DFT results

| Crystal | System | Functional | Remark | Optical dielectric constant along the a axis | Electronic dielectric constant ε∞ along b | cc component of the high-frequency dielectric tensor ε∞ |
|---|---|---|---|---|---|---|
| perovskite-type SrZrO₃/BaZrO₃ superlattice with (111) interfaces | 1 and 1 cation planes in turn, stress-free, space group Pmn21, pseudocubic axes a ≤ b ≤ c | PBEsol on r2SCAN+rVV10 geometries | this method missed its lab check | 4.79 | 4.82 | 4.82 |
| perovskite BaZrO₃ supercell of 8 formula units with 1 Zr replaced by Al and 1 H added interstitially | lowest arrangement found, stress-free, space group P1, pseudocubic axes a ≤ b ≤ c | GGA-PBEsol | the same calculation in PBEsol on the r2SCAN+rVV10 structure missed its lab check | 4.83 | 4.84 | 4.80 |